[DD-PBE0 on HSE06 geometries] α-quartz SiO2, C_Si defect, charge +1, spin 1/2, about C1 symmetry, nucleus: Si with 4 O at 1.60 to 1.66 Å, 1.66 Å from the atom with the most spin: Voronoi atomic spin population ρ = -0.002 electrons
[transition-state theory with Eckart tunneling on CCSD(T)//ωB97X-D3(BJ)] the gas-phase silylation PtCl2(CO)2 + Si2H6 → Pt(SiH3)Cl(CO)2 + SiH3Cl (remark: not checked against measurements; a far lower saddle may exist; its basis overbinds saddles with such heavy atoms, so the barrier is probably too low): log10(k∞/cm³ molecule⁻¹ s⁻¹) at 100 °C = -31.4, log10(k∞/cm³ molecule⁻¹ s⁻¹) at 200 °C = -27.9, log10(k∞/cm³ molecule⁻¹ s⁻¹) at 300 °C = -25.5, log10(k∞/cm³ molecule⁻¹ s⁻¹) at 400 °C = -23.9
[DFT (PBEsol)] Cu(111) with no preadsorbed species, band of the skeletal bend at CH bonded to two C (mixed with the skeletal bend at CH bonded to two C and Cu; skeletal bend at C bonded to two C and N; the 5th highest in wavenumber of 5 such; one mode per cell) at the reacting site after the step aniline → NHPh* + H* (aniline dissociates at a bond to H), cell area 0.9 nm² (remark: such values missed their lab check in r2SCAN+rVV10; the product may have lower forms): vibrational frequency in the harmonic approximation = 391 cm-1
[r2SCAN+rVV10] amorphous Al2O3 with 7.2 OH per nm², full inhibitor layer of imidazole (bound by imidazole → imidazole*), 1.11 nm² cell, 1.8 molecules per nm² (remark: one more molecule would fit; one patch of a glass that a learned potential made; the slab has a lower form): largest pinhole diameter after desorption of the least strongly bound molecule = 8.7 Å, fraction of surface area covered by the molecules' vdW spheres = 0.36, largest opening diameter = 6.8 Å, mean vertical distance from the surface to the molecules' topmost atoms = 3.2 Å
[B2GP-PLYP-D3(BJ)//ωB97X-D3(BJ)] reaction SiFI2(g) + e⁻ → SiFI(g) + I⁻(g) (remark: not checked against measurements): 0 K thermochemical limit for the reaction = -1.45 eV
[TASK on r2SCAN geometries] GaN (space group P63mc) doped with 1.2×10²¹ cm⁻³ Ge (2.78% of the N sublattice), regularly spaced neutral dopants, constrained to the pristine r2SCAN cell, no SO coupling (remark: not checked against measurements; the valence band edge is ill-defined): calculated mean energy of the minority-spin Ge p level in the gap (above the valence band edge) = 1.12 eV, calculated bottom of the minority-spin Ge p level in the gap (above the valence band edge) = 0.77 eV, calculated top of the minority-spin Ge p level in the gap (above the valence band edge) = 1.62 eV, filling of the minority-spin Ge p level in the gap = 67 %, share on Ge of the minority-spin Ge p level in the gap = 31 %
[HSE06-D3(BJ)//r2SCAN+rVV10 with a ωB97M-V cluster correction] β-Si3N4(0001) with surface group densities of 6.0 nm⁻² for NH2 and 6.0 nm⁻² for NH, etch step (*N)2(*NH)Si(OH) + HF(g) + H2O(g) → (*N)2SiF(OH)···*NH2 + H2O(g) (HF adding across the Si-N back bond (to *NH), with H2O as the proton's relay), 1.50 nm² surface cell (remark: not checked against measurements; a better way to the gas may need less): desorption energy of the gas-phase product = 0.67 eV
[r2SCAN+rVV10] rutile TiO2 with 1 Al for Ti and 1 Ta for Ti in 8 formula units, lowest arrangement found, (110) film clamped to the lattice of MoO2, space group Cm (remark: not checked against measurements; for one orientation of the dopants): O character of the VBM = 0.95, Ti character of the VBM = 0.05, CBM Ti fraction = 0.79, CBM O fraction = 0.11, CBM Ta fraction = 0.10
[ωB97M-V//ωB97X-D3(BJ)] the gas-phase dissociation InHCl → InH + Cl (remark: not checked against measurements): BDE at 0 K = 2.71 eV
[DFT (PBEsol)] CaF2 (space group Fm-3m), Li diffusing interstitially, path: the lowest for long-range travel, charge +1 (remark: not checked against measurements): activation energy for migration = 1.18 eV, activation volume for migration (positive when the barrier increases with pressure) = 10.1 Å^3, minimum ∂Em/∂ε_biax over orientations, (001) plane, tensile strain positive = -81 meV/%, highest slope of migration energy vs. tensile biaxial strain in the (001) plane among hop orientations = -77 meV/%, lower limit over orientations of the slope of hopping barrier versus tensile strain, uniaxial loading along [110] = -63 meV/%, highest change in migration barrier per unit tensile strain over all orientations, uniaxial stress along [110] = 24 meV/%
[LAK on r2SCAN geometries] In-Ga-Zn oxide (amorphous, 1:3:6 metal atomic ratio), O atom (neighbours Zn at 1.89 Å (which has 4 O), Ga at 1.93 Å (3 O), Zn at 2.10 Å (4 O), Zn at 2.11 Å (5 O); 3.66 Å from the defect) at an O vacancy holding one H (charge 0; as H on metal; the missing O was bonded to 2 Ga and 1 Zn; nearest metals Ga at 1.8 Å, Zn at 2.0 Å, Ga at 2.4 Å, Zn at 2.5 Å and Zn at 3.1 Å) (remark: not checked against measurements; a learned potential made the glass; it may ionize in a larger cell; this form is never the stable one in HSE06): contact hyperfine parameter for O-17 = -56.5 MHz, ¹⁷O hyperfine principal value (smallest in magnitude) = -44.4 MHz, ¹⁷O hyperfine coupling Ayy (intermediate-magnitude principal value) = -44.9 MHz, principal ¹⁷O HFCC (largest in magnitude) = -80.1 MHz
[DFT (r2SCAN)] wurtzite AlN (space group P63mc), Si_Al-Va_N, charge state 0 (remark: the vacancy's electrons may be shared out unevenly): average net Bader charge of 3 nitrogen atoms at a distance of 3.2 Å from the defect centre = -2.39 e, average net Bader charge of 3 aluminum atoms at a distance of 3.2 Å from the defect centre = 2.40 e, q_Bader(Al) for one atom 4.0 Å from the defect center = 2.40 e, average net Bader charge of 2 nitrogen atoms at a distance of 4.0 Å from the defect centre = -2.42 e